DFT results

Compound & System & Theory & Remark & Bader charge q of the tin atom [e] & Total ligand charge from Bader analysis [e] & Displacement of the Sn atom toward the vacuum [angstrom] & Smallest bond length linking the tin atom to the surface [angstrom] & Residual coordination number of the Sn atom to the surface \\
\hline
clean (110) facet of rutile-structured SnO2 & top Sn atom (originally bonded to 5 O) carrying 2 acnac (the surface has 2 H on its O atoms; acnac = 4-iminopent-2-en-2-olate), surface area of 1.29 nm² per cell & r2SCAN+rVV10 & a state may be metastable; sensitive to the slab's thickness & 2.52 & -1.11 & 1.14 & 2.12 & 4 \\